Calculated properties

We ran r2SCAN meta-GGA on Fe1 Ga2 Ir2 Ni1 Ti2 in #115 and found that its average Bader charge of Ti is 1.48 e, its average Bader charge of Fe is -0.10 e, its average Bader charge of Ni is -0.31 e, its average Bader charge of Ir is -1.64 e and its average Bader charge of Ga is 0.37 e. When Ag1 Au2 Pt1 Sc4 in #166 is calculated with r2SCAN meta-GGA, the average Bader charge of Sc is 1.64 e, the average Bader charge of Pt is -2.09 e, the average Bader charge of Ag is -1.01 e and the average Bader charge of Au is -1.72 e.